First-principles data

Formula & Symmetry & Case & Functional & Remark & Electron affinity [eV] & experiment \\
\hline
AlInCu$_{2}$O$_{4}$ & R$\bar{3}$m & (11$\bar{2}$0) surface, 4.6 Å thick & RPBE+D3 & - & 3.90 & - \\
In$_{2}$CS & R3m & (11$\bar{2}$0) surface, 5.8 Å thick & PBE0 & - & 3.81 & - \\
ordered Sn$_{0.5}$Ge$_{0.5}$O$_{2}$ & P2$_{1}$/c & (001) surface, 7.7 Å thick & DFT (PBE) & - & 6.06 & - \\
sodium lanthanum oxide (NaLaO$_{2}$) & I4$_{1}$/amd & (110) surface, 10.2 Å thick & HSEsol & - & 1.44 & - \\
Cs2GeCl6 & Fm-3m & (111) surface, 5.9 Å film & revPBE & - & 4.04 & - \\
CaFCl & P6$_{3}$/mmc & (11$\bar{2}$0) surface, 7.9 Å thick & HSE06@PBE & - & 1.31 & - \\
SnSiO4 & P-421m & (100) surface, 9.1 Å film & HSE06@PBE & - & 5.19 & - \\
silica (SiO$_{2}$) & I$\bar{4}$ & (110) surface, 12.5 Å thick & optB88-vdW & - & 4.46 & SiO2 (amorphous): electron affinity = 0.9 eV (300 K, approximate) \\
ordered In$_{0.5}$Ga$_{0.5}$Se & P6$_{3}$mc & two-dimensional crystal, thickness of 2 layers & PBE+D3(BJ) & doubtful & 4.34 & - \\
ordered MgCl$_{0.5}$Br$_{1.5}$ & P2/m & two-dimensional crystal, thickness of 2 layers & PBE+D3(BJ) & - & 2.54 & - \\
LaYO3 & P21/m & (010) surface, 5.7 Å film & DFT-LDA & - & 1.62 & - \\
indium monotelluride (InTe) & P6$_{3}$/mmc & two-dimensional crystal, layer count 1 & r2SCAN+D3(BJ) & - & 3.71 & - \\